Relaxed structures from a DFT study of these cases:
- C on O's site with added H near the interface of amorphous Al2O3 on amorphous InGa3Zn2O8
- C on O's site near the interface of amorphous Al2O3 on amorphous InGa3Zn2O8

They can include metastable forms and reference structures, such as a clean host or a free molecule. Learned potentials proposed many of the starting structures, and made any amorphous part.

A periodic cell (Al52CGa30In10O157Zn20, charge +2), relaxed in r2SCAN:
270
Lattice="11 0 0 0 11 0 0 0 25.3497" pbc="T T T"
Ga 8.402 3.799 0.151
O 7.825 9.37 0.275
O 0.312 9.876 0.279
In 2.592 3.912 0.402
Zn 7.305 0.29 0.606
Zn 3.64 0.674 0.702
O 5.716 7.155 0.847
Ga 9.59 9.097 0.894
Ga 5.61 5.218 1.044
O 8.939 5.377 1.072
Ga 3.43 7.306 1.072
O 5.841 3.205 1.25
O 3.739 5.449 1.195
In 10.948 6.153 1.156
O 1.512 7.684 1.246
O 9.193 2.68 1.422
Zn 0.144 2.852 1.578
O 0.48 0.954 1.722
O 3.01 2.303 1.697
O 3.363 10.091 1.773
Zn 1.506 9.697 1.873
O 9.05 10.464 2.177
O 6.385 0.457 2.313
O 0.782 4.51 2.333
O 9.877 7.748 2.273
Zn 8.311 6.353 2.644
Ga 6.117 2.204 2.726
O 6.016 5.464 2.94
O 3.936 7.764 2.864
Ga 10.367 0.363 3.064
Zn 9.051 3.495 3.07
O 7.329 7.89 3.277
Ga 5.642 7.268 3.442
In 7.343 9.942 3.423
Ga 2.832 2.005 3.476
Ga 3.875 9.839 3.508
O 0.441 9.826 3.593
O 4.664 2.55 3.931
Ga 10.694 8.113 3.877
O 7.425 2.674 3.994
O 9.111 5.124 4.007
Zn 4.716 4.631 4.062
Ga 1.222 4.799 4.089
O 2.912 0.348 4.185
O 10.016 1.78 4.23
O 0.927 6.755 4.16
O 5.475 9.668 4.394
Zn 2.853 7.123 4.482
O 1.696 2.922 4.582
O 3.012 5.177 4.754
O 8.567 10.648 4.989
O 3.01 8.927 5.126
Ga 8.3 1.472 5.194
Zn 1.63 10.323 5.152
O 5.112 7.142 5.29
In 7.891 4.535 5.543
O 9.967 8.024 5.566
Ga 5.321 2.417 5.687
Zn 10.877 2.751 5.76
O 5.788 4.224 5.759
O 0.472 4.672 5.886
Ga 4.708 8.866 6.04
O 6.618 1.213 6.137
Zn 10.996 6.492 6.182
O 8.86 2.788 6.475
In 2.47 4.019 6.598
In 8.998 9.495 6.694
O 0.553 10.312 6.707
O 3.886 2.433 6.829
Zn 5.462 5.991 6.791
C 7.585 6.11 7.101
O 4.58 10.47 7.053
O 6.975 9.113 7.24
O 0.962 2.511 7.461
O 1.277 7.077 7.51
Ga 6.376 10.856 7.47
O 8.561 6.63 7.578
Zn 1.47 0.646 7.727
O 3.844 5.19 7.795
Ga 0.795 8.787 7.815
O 4.235 8.063 7.888
O 8.584 0.229 8.052
In 7.954 2.32 8.434
Ga 4.34 1.876 8.516
O 10.039 8.948 8.51
O 6.069 1.265 8.731
Zn 2.871 6.796 8.699
Ga 3.83 9.817 8.719
O 3.061 0.677 8.907
O 6.991 4.195 8.947
In 6.124 7.871 8.959
O 2.003 9.437 8.975
Ga 5.213 4.718 9.141
Ga 0.272 2.775 9.194
O 9.536 3.277 9.514
O 0.126 0.88 9.626
O 5.477 9.777 9.692
Ga 9.477 10.908 9.715
O 4.365 3.2 9.79
O 1.547 3.963 9.825
Zn 8.543 5.041 9.935
Ga 9.453 7.904 9.937
O 4.918 6.286 10.042
O 7.743 7.239 10.078
O 10.132 6.237 10.199
Zn 1.779 0.015 10.347
O 8.164 1.044 10.539
Zn 6.267 0.323 10.618
O 2.257 6.913 10.698
Ga 2.922 3.304 10.931
O 9.681 9.487 10.99
In 0.738 5.437 11.196
O 2.959 9.837 11.302
O 2.307 1.679 11.497
In 9.161 2.51 11.717
Ga 4.196 6.452 11.775
Zn 7.592 6.453 11.947
Ga 2.124 8.375 11.936
O 10.899 3.593 12.041
O 8.14 4.563 11.993
O 5.231 1.106 12.056
O 3.423 4.68 12.065
O 5.85 7.109 12.418
Zn 3.654 0.15 12.536
O 10.254 0.997 12.828
Ga 1.034 1.437 12.855
O 0.522 8.34 12.941
Ga 9.763 9.167 12.866
O 8.354 7.957 13.009
O 3.338 7.532 13.067
O 0.668 5.669 13.28
Ga 6.134 1.911 13.408
O 1.957 10.978 13.524
O 7.993 2.162 13.553
O 5.976 3.742 13.58
Ga 6.591 8.393 13.576
Al 7.802 4.15 13.749
Al 0.133 4.082 13.829
Zn 4.104 4.187 13.778
O 6.465 10.185 13.79
O 1.34 2.778 13.998
Al 0.693 7.097 14.26
O 9.489 4.054 14.528
O 9.686 10.047 14.478
Ga 9.416 0.949 14.62
O 7.467 5.673 14.712
Al 3.698 7.551 14.893
O 4.181 5.759 15.01
O 5.487 1.455 15.128
O 5.753 7.681 15.127
O 3.411 9.351 15.14
Al 2.038 10.487 15.194
O 2.046 6.861 15.317
O 10.31 7.315 15.289
Al 6.425 10.934 15.362
O 3.276 3.48 15.501
Al 5.865 5.848 15.611
Al 8.749 6.539 15.696
O 10.536 1.945 15.847
Al 1.483 2.545 15.796
O 0.796 4.321 15.795
Al 2.497 5.175 15.848
O 8.037 0.442 15.911
O 2.315 0.996 16.041
Al 9.971 9.011 15.976
O 8.285 8.259 16.105
O 0.7 9.67 16.053
Al 4.777 2.768 16.189
Al 9.828 3.612 16.35
O 5.839 4.179 16.447
O 5.763 9.851 16.557
Al 6.631 8.263 16.757
Al 4.104 9.386 16.793
O 8.136 2.914 16.945
O 9.02 5.223 16.883
O 4.065 7.664 17.017
O 6.734 6.409 17.161
Al 7.358 4.465 17.348
Al 8.029 1.263 17.493
O 2.622 5.319 17.592
O 4.365 2.001 17.679
O 2.934 10.241 17.66
O 1.603 2.612 17.754
Al 1.187 9.65 17.791
Al 2.741 1.07 17.921
O 10.258 9.148 18.109
O 10.384 3.507 18.175
Al 2.913 6.985 18.161
O 6.604 0.658 18.339
O 1.468 7.987 18.261
Al 1.281 4.361 18.374
O 9.437 0.855 18.483
Al 10.993 1.846 18.543
O 6.929 8.566 18.483
O 0.97 0.253 18.583
O 0.209 5.752 18.609
Al 7.334 6.86 18.937
Al 9.547 5.078 18.957
Al 10.829 7.459 18.978
O 7.591 4.809 19.073
O 9.079 6.885 19.086
Al 5.206 1.595 19.22
Al 9.54 10.285 19.349
Al 6.462 10.097 19.395
O 4.806 9.375 19.648
O 3.468 0.973 19.68
O 3.55 6.812 19.778
O 6.043 2.936 20.141
O 2.02 4.254 20.063
O 6.053 6.466 20.106
O 8.048 10.114 20.236
O 0.566 1.93 20.251
Al 1.085 0.177 20.48
Al 6.237 4.723 20.532
O 5.786 0.481 20.628
Al 4.996 7.857 20.645
O 2.205 9.764 20.605
O 9.876 4.703 20.674
O 0.265 7.512 20.7
Al 3.882 10.506 20.679
Al 3.047 5.515 20.839
O 10.538 10.346 20.773
Al 1.444 3.037 21.234
O 4.474 4.629 21.427
Al 6.661 1.825 21.476
Al 0.143 5.826 21.544
Al 1.826 8.159 21.537
O 6.33 8.616 21.633
O 8.342 2.331 21.943
O 1.897 6.268 21.932
O 3.687 8.186 21.909
Al 7.712 9.576 21.897
O 7.277 4.878 22.04
Al 8.956 4.193 22.122
O 1.108 0.419 22.286
O 2.802 2.438 22.257
O 0.568 4.013 22.365
O 4.031 10.928 22.503
Al 10.73 10.171 22.586
Al 4.24 3.382 22.664
O 9.202 9.046 22.717
O 9.881 6.003 22.791
O 7.217 0.09 22.877
O 5.719 2.435 22.855
Al 2.592 0.812 23.048
O 0.932 8.836 23.05
Al 8.567 1.375 23.452
Al 6.663 5.751 23.468
O 5.099 6.398 23.534
Al 9.334 7.458 23.532
Al 4.285 7.905 23.515
Al 5.49 10.782 23.532
O 10.054 0.462 23.881
O 9.383 3.677 23.88
Al 0.143 3.937 24.026
O 7.673 7.101 24.054
O 5.453 9.13 24.194
O 4.14 3.448 24.433
O 2.226 0.494 24.709
O 2.974 7.995 24.7
O 7.599 1.946 24.847
Al 5.804 2.625 24.771
O 6.71 4.534 24.821
Al 1.153 8.38 24.788
O 5.29 0.827 24.974
O 0.68 2.561 25.005
O 1.003 5.132 24.989
O 10.351 7.7 24.977
Al 6.651 8.155 25.082
Al 0.497 0.718 25.185

A periodic cell (Al52CGa30In10O157Zn20, charge +2), relaxed in r2SCAN:
270
Lattice="11 0 0 0 11 0 0 0 25.3497" pbc="T T T"
Ga 8.357 3.81 0.184
O 7.83 9.344 0.225
O 0.292 9.862 0.299
In 2.537 3.862 0.382
Zn 7.428 0.269 0.634
Zn 3.614 0.62 0.671
O 5.575 7.163 0.722
Ga 5.565 5.217 0.94
Ga 9.566 9.076 0.889
Ga 3.459 7.279 1.023
O 8.914 5.384 1.118
O 5.783 3.158 1.204
O 3.694 5.391 1.229
In 10.925 6.15 1.172
O 1.514 7.659 1.254
O 9.041 2.733 1.545
Zn 10.98 2.85 1.626
O 0.405 0.961 1.747
O 2.95 2.254 1.66
O 3.299 10.081 1.789
Zn 1.453 9.639 1.907
O 8.98 10.489 2.144
O 6.263 0.309 2.201
O 9.822 7.742 2.269
O 0.71 4.484 2.351
Ga 6.03 2.058 2.612
Zn 8.237 6.319 2.689
O 6.002 5.474 2.801
O 3.938 7.751 2.829
Ga 10.296 0.356 3.088
O 7.253 7.918 3.139
Zn 8.771 3.575 3.193
Ga 2.744 1.919 3.423
Ga 5.619 7.224 3.44
In 7.28 9.941 3.441
Ga 3.856 9.839 3.51
O 0.35 9.793 3.608
Zn 4.604 4.479 3.656
O 4.575 2.445 3.814
O 7.263 2.486 3.92
Ga 10.546 8.108 3.907
Ga 1.203 4.748 4.083
O 0.788 6.716 4.134
O 2.823 0.294 4.194
O 9.966 1.791 4.235
O 8.781 5.151 4.222
Zn 2.666 7.159 4.221
O 5.428 9.682 4.431
O 1.718 2.908 4.582
O 3.037 5.229 4.616
O 8.553 10.633 4.977
O 2.972 8.843 5.087
Ga 8.236 1.47 5.153
Zn 1.576 10.247 5.166
O 5.305 7.159 5.312
Ga 5.341 2.436 5.537
O 5.655 4.256 5.455
O 9.827 7.95 5.589
Zn 10.68 2.767 5.821
O 0.421 4.623 5.853
In 7.686 4.836 5.952
Ga 4.651 8.783 6.043
O 6.558 1.177 6.085
Zn 0.002 6.475 6.132
Zn 4.516 5.705 6.164
O 8.766 2.769 6.453
In 2.311 3.755 6.568
In 9.026 9.55 6.736
O 0.466 10.261 6.69
O 3.986 2.473 6.806
O 4.454 10.434 6.987
O 7 9.198 7.296
O 1.288 7.087 7.414
Ga 6.214 10.848 7.361
O 0.885 2.409 7.473
O 3.417 5.211 7.663
Zn 1.425 0.527 7.813
Ga 0.755 8.747 7.802
O 4.289 8.021 7.873
O 8.932 0.208 8.148
C 6.839 5.098 8.118
In 8.124 2.136 8.411
O 10.021 8.707 8.44
Ga 4.425 1.913 8.504
O 7.397 6.21 8.647
O 6.139 1.22 8.688
Zn 2.768 6.898 8.745
Ga 3.812 9.818 8.688
Ga 4.919 4.944 8.816
O 3.109 0.744 8.906
O 7.285 4.011 8.896
O 1.981 9.532 8.873
In 6.193 7.968 9.056
Ga 0.382 2.739 9.274
O 9.644 3.184 9.577
O 0.267 0.89 9.742
O 4.415 3.348 9.66
O 5.385 9.827 9.686
O 1.588 4.003 9.844
Ga 9.608 10.961 9.886
Zn 8.671 4.922 9.99
O 4.726 6.39 9.984
Ga 9.458 8.029 10.031
Zn 1.912 0.062 10.418
O 9.941 6.312 10.438
O 7.712 8.086 10.455
Zn 6.314 0.271 10.602
O 8.205 1.019 10.594
O 1.942 7.018 10.592
Ga 3.023 3.369 10.894
O 10.043 9.552 11.048
In 0.682 5.458 11.22
O 3.001 9.796 11.3
O 2.421 1.756 11.515
In 9.207 2.513 11.766
Ga 4.44 6.395 11.828
Zn 7.866 6.563 11.854
Ga 2.154 8.324 11.919
O 5.296 1.089 12.042
O 8.189 4.567 11.998
O 10.944 3.613 12.067
O 3.523 4.712 12.059
O 6.062 6.985 12.45
Zn 3.744 0.096 12.543
Ga 1.117 1.482 12.844
O 10.33 1.02 12.85
Ga 9.91 9.2 12.92
O 3.464 7.502 12.978
O 8.54 7.944 13.121
O 0.644 8.379 13.061
O 0.668 5.701 13.311
Ga 6.181 1.916 13.393
O 2.031 0.015 13.505
O 8.037 2.163 13.569
O 6.015 3.743 13.578
Ga 6.74 8.346 13.587
Al 7.834 4.178 13.748
Zn 4.131 4.157 13.783
O 6.526 10.137 13.77
Al 0.173 4.106 13.865
O 1.381 2.803 14.015
Al 0.725 7.104 14.327
O 9.521 4.053 14.544
O 9.746 10.076 14.525
Ga 9.464 0.963 14.64
O 7.515 5.675 14.736
Al 3.767 7.545 14.829
O 4.231 5.749 14.991
O 5.52 1.437 15.103
O 5.787 7.673 15.103
O 3.445 9.337 15.104
Al 2.071 10.486 15.168
O 2.128 6.861 15.3
Al 6.467 10.914 15.329
O 10.369 7.314 15.389
O 3.321 3.476 15.505
Al 5.905 5.842 15.606
Al 8.785 6.55 15.721
Al 1.52 2.551 15.807
O 0.846 4.339 15.804
O 8.06 0.448 15.906
O 10.574 1.955 15.872
Al 2.557 5.177 15.851
O 2.342 0.992 16.032
Al 10.004 9.022 16.026
O 8.299 8.268 16.102
O 0.753 9.666 16.051
Al 4.821 2.75 16.178
Al 9.84 3.609 16.362
O 5.87 4.171 16.441
O 5.789 9.851 16.533
Al 6.641 8.259 16.754
Al 4.133 9.382 16.761
O 9.042 5.219 16.901
O 8.157 2.911 16.956
O 4.122 7.669 17.03
O 6.756 6.408 17.16
Al 7.378 4.463 17.351
Al 8.04 1.256 17.49
O 2.654 5.324 17.598
O 2.977 10.24 17.647
O 4.396 1.992 17.667
O 1.635 2.613 17.75
Al 1.237 9.653 17.781
Al 2.771 1.068 17.91
O 10.271 9.15 18.081
O 10.413 3.508 18.174
Al 2.948 6.994 18.155
O 6.619 0.649 18.337
O 1.494 7.989 18.252
Al 1.294 4.365 18.361
O 9.453 0.846 18.472
Al 0.013 1.839 18.521
O 6.938 8.567 18.479
O 0.995 0.25 18.569
O 0.223 5.758 18.592
Al 9.562 5.085 18.945
Al 7.345 6.862 18.935
Al 10.849 7.461 18.96
O 7.603 4.814 19.073
O 9.094 6.895 19.077
Al 5.224 1.588 19.214
Al 9.542 10.275 19.335
Al 6.467 10.093 19.392
O 3.487 0.973 19.667
O 4.814 9.373 19.653
O 3.553 6.812 19.783
O 6.062 2.934 20.127
O 1.994 4.257 20.069
O 6.057 6.465 20.096
O 0.562 1.922 20.236
O 8.054 10.107 20.231
Al 1.077 0.174 20.467
Al 6.242 4.721 20.515
O 5.802 0.483 20.628
Al 4.997 7.852 20.641
O 2.198 9.764 20.588
O 9.88 4.71 20.664
O 0.274 7.513 20.686
Al 3.874 10.503 20.666
Al 3.04 5.51 20.831
O 10.538 10.33 20.758
Al 1.412 3.037 21.236
O 4.468 4.612 21.394
Al 6.667 1.835 21.469
Al 0.136 5.833 21.533
Al 1.823 8.16 21.529
O 6.335 8.603 21.629
O 1.889 6.256 21.934
O 3.676 8.195 21.896
Al 7.709 9.572 21.889
O 8.348 2.331 21.959
O 7.281 4.871 22.025
Al 8.967 4.201 22.126
O 1.088 0.418 22.272
O 2.778 2.443 22.254
O 0.514 3.984 22.381
O 4.008 10.931 22.479
Al 4.225 3.385 22.645
Al 10.724 10.168 22.577
O 9.197 9.043 22.712
O 5.711 2.445 22.842
O 9.87 6.01 22.775
O 7.209 0.081 22.872
Al 2.571 0.813 23.037
O 0.923 8.835 23.046
Al 6.652 5.748 23.436
Al 8.544 1.35 23.453
O 5.079 6.376 23.461
Al 9.317 7.456 23.531
Al 4.268 7.889 23.495
Al 5.469 10.78 23.505
O 10.038 0.452 23.89
O 9.339 3.717 23.918
Al 0.1 3.939 24.047
O 7.653 7.091 24.049
O 5.426 9.13 24.16
O 4.115 3.47 24.414
O 2.179 0.504 24.697
O 2.948 7.967 24.674
Al 5.762 2.586 24.752
O 6.687 4.546 24.814
Al 1.137 8.367 24.784
O 5.214 0.83 24.919
O 7.584 1.916 24.856
O 0.977 5.13 24.998
O 10.344 7.684 24.975
O 0.602 2.567 25.054
Al 6.621 8.165 25.051
Al 0.465 0.716 25.212

A periodic cell (Al52CGa30In10O157Zn20, charge +2), relaxed in r2SCAN:
270
Lattice="11 0 0 0 11 0 0 0 25.3497" pbc="T T T"
Ga 8.367 3.843 0.198
O 7.83 9.371 0.247
O 0.314 9.899 0.296
In 2.537 3.891 0.403
Zn 7.294 0.268 0.555
Zn 3.639 0.641 0.666
O 5.586 7.191 0.722
Ga 5.573 5.243 0.944
Ga 9.585 9.114 0.904
Ga 3.486 7.321 1.025
O 8.947 5.416 1.127
O 5.814 3.183 1.208
O 3.707 5.427 1.224
In 10.967 6.185 1.19
O 1.544 7.699 1.231
O 9.015 2.78 1.59
Zn 10.952 2.881 1.642
O 3.016 2.273 1.652
O 0.424 1.005 1.751
O 3.35 10.081 1.763
Zn 1.496 9.668 1.888
O 6.26 0.338 2.203
O 9.026 10.502 2.171
O 0.773 4.488 2.314
O 9.856 7.777 2.281
Ga 6.051 2.087 2.619
Zn 8.292 6.376 2.696
O 6.026 5.5 2.8
O 3.975 7.78 2.85
Ga 10.342 0.374 3.098
O 7.278 7.949 3.142
Zn 8.704 3.656 3.211
Ga 2.799 1.962 3.416
In 7.323 9.976 3.408
Ga 5.655 7.245 3.455
Ga 3.915 9.859 3.487
O 0.424 9.824 3.589
Zn 4.657 4.528 3.695
O 4.62 2.517 3.841
Ga 10.653 8.115 3.905
O 7.262 2.491 3.964
O 0.876 6.733 3.976
Ga 1.231 4.827 4.053
O 2.902 0.328 4.164
O 9.993 1.782 4.275
O 8.771 5.209 4.253
Zn 2.699 7.207 4.271
O 5.48 9.736 4.431
O 1.757 2.949 4.543
O 3.097 5.263 4.655
O 8.525 10.649 5.001
O 3.04 8.889 5.114
Zn 1.64 10.29 5.125
Ga 8.279 1.492 5.183
O 5.376 7.207 5.34
Ga 5.443 2.515 5.542
O 5.759 4.342 5.518
O 9.982 8.055 5.588
Zn 10.718 2.846 5.78
O 0.482 4.672 5.796
Ga 4.739 8.856 6.037
In 7.832 4.918 6.079
O 6.62 1.246 6.167
Zn 4.537 5.767 6.175
Zn 10.753 6.381 6.416
O 8.795 2.837 6.474
In 2.351 3.821 6.5
In 8.964 9.479 6.691
O 0.549 10.368 6.66
O 4.037 2.547 6.788
O 4.533 10.488 7.022
O 6.952 9.155 7.308
O 0.933 2.47 7.444
O 9.171 5.885 7.367
O 1.252 7.152 7.405
Ga 6.305 10.89 7.42
Zn 1.519 0.62 7.713
O 3.392 5.287 7.661
Ga 0.763 8.837 7.718
O 4.295 8.061 7.879
O 8.758 0.175 8.069
C 6.617 4.746 8.065
In 8.17 2.147 8.415
Ga 4.423 1.948 8.475
O 10.053 8.924 8.499
O 6.14 1.289 8.729
Zn 2.686 6.998 8.735
Ga 3.832 9.869 8.686
O 3.111 0.763 8.888
O 7.152 3.999 8.934
Ga 4.78 4.978 8.893
O 2.021 9.482 8.876
Zn 9.336 5.17 9.06
In 6.077 8 9.074
Ga 0.407 2.721 9.242
O 9.68 3.281 9.468
O 0.217 0.86 9.662
O 4.377 3.339 9.691
O 5.427 9.873 9.725
Ga 9.575 10.896 9.764
O 1.601 3.975 9.852
O 7.766 7.248 9.898
Ga 9.469 7.944 9.948
O 4.725 6.441 10.002
Zn 1.86 0.022 10.358
O 10.14 6.31 10.383
O 8.247 1.093 10.502
Zn 6.313 0.405 10.608
O 2.068 6.982 10.657
Ga 3 3.314 10.926
O 9.734 9.493 11.013
In 0.779 5.427 11.277
O 2.982 9.81 11.292
O 2.376 1.699 11.501
In 9.171 2.612 11.725
Zn 7.806 6.297 11.729
Ga 4.37 6.408 11.839
Ga 2.16 8.341 11.947
O 5.266 1.111 12.065
O 10.977 3.59 12.071
O 8.163 4.459 12.104
O 3.489 4.694 12.065
O 6.048 6.982 12.338
Zn 3.688 0.132 12.53
O 10.274 1.04 12.809
Ga 1.057 1.468 12.837
O 8.47 7.851 12.921
Ga 9.826 9.117 12.885
O 3.454 7.517 13.025
O 0.595 8.343 13.012
O 0.689 5.667 13.348
Ga 6.165 1.9 13.433
Ga 6.726 8.267 13.542
O 1.979 10.994 13.5
O 8.016 2.117 13.6
O 5.981 3.715 13.66
Zn 4.1 4.139 13.795
Al 7.822 4.121 13.819
O 6.548 10.069 13.756
Al 0.169 4.074 13.885
O 1.385 2.772 14.017
Al 0.715 7.096 14.323
O 9.706 10.032 14.466
Ga 9.431 0.944 14.598
O 9.522 4.022 14.574
O 7.5 5.643 14.764
Al 3.755 7.537 14.878
O 4.205 5.729 15.009
O 5.511 1.382 15.124
O 5.776 7.632 15.081
O 3.422 9.336 15.116
Al 2.046 10.477 15.166
O 2.103 6.856 15.32
Al 6.476 10.859 15.31
O 10.334 7.302 15.351
O 3.31 3.45 15.518
Al 5.886 5.806 15.619
Al 8.769 6.517 15.741
Al 1.514 2.525 15.811
O 0.842 4.311 15.812
O 8.065 0.395 15.907
O 10.562 1.92 15.858
Al 2.539 5.159 15.856
O 2.337 0.971 16.039
Al 9.973 9.014 15.992
O 0.716 9.663 16.04
O 8.279 8.245 16.082
Al 4.812 2.718 16.185
Al 9.832 3.572 16.374
O 5.852 4.146 16.47
O 5.779 9.821 16.522
Al 6.624 8.233 16.747
Al 4.118 9.386 16.769
O 9.033 5.192 16.918
O 8.143 2.882 16.951
O 4.106 7.662 17.008
O 6.742 6.391 17.166
Al 7.367 4.433 17.367
Al 8.032 1.223 17.482
O 2.648 5.312 17.6
O 4.384 1.969 17.677
O 2.955 10.223 17.661
O 1.625 2.596 17.755
Al 1.208 9.642 17.776
Al 2.761 1.051 17.921
Al 2.937 6.985 18.148
O 10.263 9.14 18.085
O 10.402 3.489 18.18
O 1.482 7.977 18.24
O 6.61 0.63 18.336
Al 1.29 4.351 18.364
O 9.445 0.836 18.475
Al 0.004 1.826 18.532
O 6.93 8.554 18.471
O 0.981 0.239 18.575
O 0.216 5.744 18.588
Al 9.556 5.075 18.946
Al 7.34 6.853 18.935
Al 10.842 7.449 18.957
O 7.598 4.8 19.083
O 9.088 6.884 19.068
Al 5.219 1.574 19.223
Al 9.547 10.269 19.339
Al 6.467 10.08 19.394
O 4.809 9.37 19.643
O 3.477 0.959 19.681
O 3.556 6.809 19.771
O 6.057 2.927 20.132
O 1.994 4.254 20.069
O 6.058 6.461 20.102
O 0.564 1.92 20.242
O 8.057 10.096 20.226
Al 1.08 0.172 20.471
Al 6.24 4.716 20.523
O 5.806 0.475 20.635
Al 4.998 7.85 20.635
O 2.191 9.755 20.589
O 9.878 4.718 20.669
O 0.27 7.512 20.681
Al 3.865 10.485 20.671
Al 3.042 5.51 20.825
O 10.536 10.337 20.767
Al 1.411 3.04 21.241
O 4.469 4.617 21.397
Al 6.673 1.831 21.474
Al 0.137 5.837 21.535
Al 1.82 8.16 21.529
O 6.336 8.617 21.618
O 1.893 6.262 21.926
O 3.682 8.204 21.886
Al 7.716 9.579 21.888
O 8.353 2.347 21.958
O 7.284 4.879 22.03
Al 8.969 4.206 22.131
O 1.099 0.421 22.273
O 2.781 2.456 22.257
O 0.514 3.993 22.382
O 4.007 10.938 22.482
Al 10.728 10.181 22.586
Al 4.227 3.395 22.654
O 9.201 9.057 22.722
O 5.712 2.449 22.844
O 9.881 6.024 22.786
O 7.222 0.101 22.865
Al 2.576 0.829 23.037
O 0.925 8.841 23.044
Al 6.665 5.769 23.436
Al 8.564 1.38 23.459
O 5.092 6.396 23.453
Al 9.336 7.472 23.544
Al 4.285 7.909 23.486
Al 5.481 10.795 23.483
O 10.052 0.477 23.889
O 9.345 3.733 23.926
Al 0.106 3.973 24.053
O 7.667 7.111 24.052
O 5.452 9.149 24.147
O 4.123 3.478 24.424
O 2.196 0.544 24.701
O 2.972 8.002 24.665
Al 5.781 2.617 24.752
O 6.698 4.574 24.818
Al 1.156 8.391 24.784
O 5.266 0.83 24.924
O 7.597 1.949 24.852
O 0.993 5.168 24.987
O 10.354 7.718 24.987
O 0.602 2.602 25.066
Al 6.637 8.185 25.052
Al 0.479 0.751 25.219
